Computed values

monoclinic sodium carbonate / PBEsol+D3(BJ) / CBM effective mass: 0.62 m_e
gallium selenide, 2D slab / DFT (r2SCAN) / CBM effective mass: 0.17 m_e
SnGe2Si3N8 (space group C2), +2% biaxial strain in the (001) plane / DFT (PBEsol) / CBM effective mass: 0.28 m_e
cubic double perovskite strontium nickel tungstate / DFT (PBEsol) (remark: doubtful) / CBM effective mass: 0.65 m_e
SnSSe (space group Cm), +2% uniaxial strain along [010] / PBE+D3(BJ) / CBM effective mass: 0.32 m_e
vacancy-ordered double perovskite cesium tin(IV) iodide / DFT (r2SCAN) / CBM effective mass: 0.25 m_e
w-boron nitride (space group P63mc), -0.75% biaxial strain in the (0001) plane / DFT (PBE) / CBM effective mass: 0.42 m_e
AlGaAs2 (space group Cm), -1.6% uniaxial strain along [100] / DFT (LDA) / CBM effective mass: 0.06 m_e
AlGaCu2O4 (space group P-3m1) / r2SCAN+D4 / CBM effective mass: 0.56 m_e
Sn2CdMgO6 (space group R3) / DFT (PBEsol) / CBM effective mass: 0.21 m_e
PbHgSe2, sheet, -0.75% biaxial strain in its plane / DFT (LDA) / CBM effective mass: 0.07 m_e
GeCrTe3, sheet, +2.4% biaxial strain in its plane / TPSS / CBM effective mass: 0.61 m_e
TiGe3O8 (space group Immm) / DFT (PBEsol) (remark: doubtful) / CBM effective mass: 1.13 m_e
silver carbonate (space group P21/m), -2.4% uniaxial strain along [010] / DFT (r2SCAN) / CBM effective mass: 0.76 m_e
beta-TaNO, -3.6% uniaxial strain along [001], other dimensions held / DFT (PBE) / CBM effective mass: 0.84 m_e
AlGaO3 (space group R32) / AM05 / CBM effective mass: 0.33 m_e